DFT results

* free-standing HfO₂ slab (parent phase: polar orthorhombic Pca21, orientation: (001), cation layers: 6), polar c axis, 3 H₂O adsorbed on each surface per 26 Å² cell, surfaces labeled by the as-cut polarization: r2SCAN+rVV10 (remark: not checked against measurements; the film left that phase as it relaxed, and what it became depends on the search) excess energy per surface area (mean of both faces, relative to the crystal and free H2O at 0 K) -0.405 J/m², energy relative to the bulk monoclinic (P21/c) phase and free H2O at 0 K -65.5 meV per cation
* gadolinium-doped tetragonal ZrO₂ (space group P42/nmc) with Gd on 6.25% of its cation sites and compensating vacancies on 1.56% of its O sites, in-plane cell vectors of the polar phase's (001) plane scaled by -1% biaxial strain, own orientation of lowest energy, one special quasi-random Zr₃₀Gd₂O₆₃ cell: LDA (remark: not checked against measurements) mean optical permittivity 5.51
* reaction IrCl(CO)₃(g) + SiH₄(g) → Ir(SiH₃)(CO)₃(g) + HCl(g): ωB97M-V//ωB97X-D3(BJ) (remark: not checked against measurements) reaction enthalpy at 298 K 33.4 kJ/mol, Gibbs energy of reaction at 100 °C and 1 bar 28.8 kJ/mol, Gibbs energy of reaction at 200 °C and 1 bar 27.8 kJ/mol, Gibbs energy of reaction at 300 °C and 1 bar 26.7 kJ/mol, Gibbs energy of reaction at 400 °C and 1 bar 25.5 kJ/mol
* amorphous InGaZnO4, Zn atom (bonded to 3 O; 3.86 Å from the defect) at an O vacancy holding one H (charge -1; as H on metal; the missing O was bonded to 3 In and 1 Zn; nearest metals Zn at 1.6 Å, In at 1.9 Å, In at 2.4 Å, In at 2.4 Å and Ga at 3.5 Å): r2SCAN (remark: not checked against measurements; a learned potential made the glass; metals trap two of the electrons, and in HSE06 such forms are almost never as stable as charge +1; without the cell's charged background, about 0.2 eV higher per unit of positive charge; with the core hole its sign may differ) initial-state Zn 1s binding-energy shift (relative to its element's mean in the defect-free film) 0.19 eV, initial-state Zn 1s binding-energy shift (relative to the same atom without the defect) -0.02 eV
* monoclinic P21/c ZrO₂ with 6.25% cation-site Sb doping and 1.56% of O sites vacant for charge compensation, fully relaxed, single Zr₃₀Sb₂O₆₃ SQS: HSE06 on r2SCAN+rVV10 geometries (remark: not checked against measurements) computed band gap (counting any defect levels) 3.0 eV
* vitreous Al₂O₃, reaction Al-O + H2S → Al-SH + H-O of one molecule with one Al-O bond, single 1.77 Å bond picked for low TS energy, attacked Al 4-fold coordinated by O, leaving O 3-fold coordinated by Al with its other bonds at 91° and 138° to this one: r2SCAN on r2SCAN+rVV10 geometries (remark: not checked against measurements; a learned potential made the glass; the search is unsure in glasses with a metal) energy of the molecule beside the bond before it reacts (relative to the free gas and the empty glass) 0.90 eV
* cubic tungsten (W) (space group Im3̄m), W-site Mo at the energy barrier top for 1/2[111̄] shear on (112): RPBE on r2SCAN geometries (remark: not checked against measurements) segregation energy (on the site nearest the fault plane, negative if bound) -0.066 eV
* SiH₂Cl* → SiHCl* + H* on Si-terminated TiSi(210) (b < c < a): harmonic transition-state theory on RPBE//rev-vdW-DF2 log10 of the forward rate constant in s⁻¹ (200 °C) 10.3, log10 of the forward rate constant in s⁻¹ (300 °C) 10.9, log10 of the forward rate constant in s⁻¹ (400 °C) 11.2, log10 of the backward rate constant in s⁻¹ (300 °C, per site at unit coverages) 11.7
* beta-Si3N4 (space group P63/m), Ge on Si's site next to O on N's site, charge 0, spin 1/2, on the N site with 3 Si at a mean 1.73 Å, about Cs symmetry, nucleus: N with 2 Si at 1.72 Å and 1 Ge at 1.86 Å, 1.86 Å from the atom with the most spin, mean of 2 alike: PBEsol on HSE06 geometries (remark: this charge is never the stable one) isotropic ¹⁴N hyperfine coupling a 13.3 MHz, axial ¹⁴N hyperfine coupling b (A∥ = a + 2b) 4.30 MHz, quadrupole coupling eQVzz/h of ¹⁴N -2.28 MHz, net spin on the atom (in its Voronoi cell) 0.083 electrons
* a-In–Ga–Zn–O with cation ratio In:Ga:Zn = 1:3:6, Zn atom (neighbours O at 1.87, 1.91, 1.93 and 2.24 Å; nearest metal Zn at 2.94 Å; 4.67 Å from the defect) at an O vacancy (charge +1; the missing O was bonded to 2 Ga and 2 Zn; nearest metals Ga at 1.8 Å, Zn at 2.2 Å, Zn at 2.4 Å, Ga at 3.0 Å and Zn at 3.1 Å): r2SCAN (remark: a learned potential made the glass; it may ionize in a larger cell; this form is never the stable one in HSE06) net s spin on the atom (in its PAW sphere) 0.008 electrons, net p spin on the atom (in its PAW sphere) 0.005 electrons, net d spin on the atom (in its PAW sphere) 0.000 electrons
* transition state for HF + Si(OCH₃)(OSiH₃)₃ → CH₃OH + SiF(OSiH₃)₃ in the gas phase, singlet path; second reactant: a molecular model of a methoxy group; surface modeled: silica: ωB97X-D3(BJ) Si-F distance (forming bond) 2.09 Å, Si-F Mayer bond order (forming bond) 0.44
* amorphous-phase In₂O₃, In atom (bonded to 5 O at 2.04 to 2.42 Å), defect-free, melt-quenched sample 2: r2SCAN (remark: such values missed their lab check, which had only other elements; a learned potential made the glass) quadrupole coupling C_Q of ¹¹⁵In 119 MHz, field-gradient asymmetry η 0.14
* tetragonal molybdenum disilicide (MoSi₂) (space group I4/mmm), suspended (101)-oriented film, 0.59 nm in thickness,, 6-atomic-layer slab, both surfaces Si-terminated, unrelaxed spacing of 0.99 Å to the subsurface Mo layer, ordered F adlayer (7.4 atoms/nm²) on the top surface, T = 300 K, transport along [010]: RPBE on rescaled r2SCAN geometries (remark: not checked against measurements) ballistic conductance per width 2.95 G₀/nm, ballistic conductance per cross-sectional area 0.383 ×10¹⁵ S/m², ratio to the bulk's ballistic conductance per area 3.43, ratio to the bulk's conductivity (at the same constant relaxation time) 2.42, ratio to the clean film's ballistic conductance (along the same crystal direction) 0.597
* gas-phase dissociation ZnMe(hmds) → ZnMe + hmds, hmds: bis(trimethylsilyl)amido: r2SCAN-D4//ωB97X-D3(BJ) (remark: not checked against measurements) bond dissociation energy at 0 K 3.87 eV
* (111) SrF₂, reaction Sr* + F* + CH4(g) → Sr(CH3)* + HF(g) at a top Sr atom (originally bonded to 7 F), cell area 1.29 nm²: RPBE//r2SCAN+rVV10 (remark: not checked against measurements) reaction energy of the ligand's uptake 3.22 eV
* RhCl₃/purge/SiH₃CH₃/purge sequence for thermal RhSi ALD on MnP-structured RhSi(011) with Si termination (cell axes b < a < c), doses: 10 Pa for 2 s then 100 Pa for 10 s, with 5 s purges: a mean-field microkinetic model on RPBE//rev-vdW-DF2 (worse than guessing on published processes) (remark: this model missed its lab check; growth from the precursor alone may be false; saturation is unsure, as dense layers rebuild the surface; unlimited, CVD-like growth from an endless supply of gas, off the film's composition, with solid C favoured) net Rh growth per cycle (100 °C) 3.8 atoms/nm², net Si growth per cycle (100 °C) 0.00 atoms/nm²
* T-phase (P42/nmc) ZrO₂ (112) film with 8 layers of metal ions and vacuum on both sides, atomic oxygen chemisorbed as peroxide, 1 per side in each 37 Å² surface cell, axes of the 3.6 × 3.6 × 5.2 Å cell: HSE06 on r2SCAN+rVV10 geometries (remark: not checked against measurements; the k-mesh can miss a band edge) electron affinity (from the bulk band edge, mean of both faces) 2.47 eV
* PSG with a 1:8 P:Si atomic ratio (modeled as Si₃₂P₄O₇₄), reaction Si-O + NH3 → Si-NH2 + H-O of one molecule with one Si-O bond, at one 1.63 Å bond picked for a low transition state and for a low product, with the attacked Si bonded to 4 O, and the leaving O to 1 P and 1 Si at an angle of 155° to the bond, in the product: r2SCAN+rVV10 (remark: the glass is a bond-switching model) Bader charge of the attacked Si 3.22 e, Bader charge of the leaving O -1.47 e, Bader charge of the molecule's N -1.64 e, Bader charge of the transferred H 0.70 e
* Al(CH₃)₃_ads + MoO₂I₂_ads → Al(CH₃)₃I_ads + MoO₂I_ads over Mo(321): r2SCAN+rVV10//rev-vdW-DF2 (remark: this method puts whole depositions too far uphill) reaction energy (each species adsorbed separately) 1.46 eV
* aqueous cleavage of the As-O bond of As(OH)2-OAs(OH)2 (a cluster model of the native oxide of a III-V compound of As) by acid hydrolysis with H3O⁺, 3 extra explicit H2O, [etchant] = 1 M, associative pathway: ωB97M-V/C-PCM//B3LYP-D4 (remark: this method missed its lab check; probably too high, as the hydronium must stay beside the bond) Gibbs energy of the reactant complex relative to the separated reactants (25 °C) 15.6 kJ/mol, Gibbs energy of the intermediate relative to the separated reactants (adduct, 25 °C) 67.0 kJ/mol, Gibbs energy of the product complex relative to the separated reactants (25 °C) 29.1 kJ/mol
* first transition state in the aqueous cleavage of the Si-H bond of Si(GeH3)(SiH3)2-H (a cluster model of SiGe) by F⁻, 3 further explicit waters, etchant at 1 mol/L, associative path; at this point: Si-F forms: B3LYP-D4/C-PCM Si-H distance (bond to the leaving group) 1.484 Å, magnitude of the imaginary frequency 95 cm-1, Si-F distance (forming bond) 2.152 Å, angle between the forming bond and the bond to the leaving group 81 degrees
* rutile tin dioxide, pair made of N on the O site and a vacant O site, charge +2, spin 1/2, about C2v symmetry, nucleus: N with 3 Sn at 2.07 to 2.25 Å, part of the defect and with the most spin: r2SCAN on HSE06 geometries quadrupole coupling eQVzz/h of ¹⁴N 3.27 MHz, net spin on the atom (in its Voronoi cell) 0.920 electrons
* (101)-oriented alpha-cristobalite SiO₂ with 4.9 Q3 Si-OH surface sites per nm², gain peak (mostly the O-H stretch of OH bonded to Ru and Si) in the infrared difference spectrum (after less before, reacting groups only, field normal to the surface, 20 cm-1 line width) of the step O-H* + RuCp2 → O-Ru(C5H5)* + CpH, simulation cell of 1.6 nm²: r2SCAN+rVV10 (remark: such values missed their lab check in r2SCAN+rVV10; the product may have lower forms) harmonic wavenumber 3790 cm-1
* a-In–Ga–Zn–O with cation ratio In:Ga:Zn = 2:1:1, O atom (bonded to 3 In at 2.03 to 2.16 Å), defect-free, melt-quenched sample 4: r2SCAN with semicore states (remark: such values missed their lab check; a learned potential made the glass) quadrupole coupling C_Q of ¹⁷O 5.51 MHz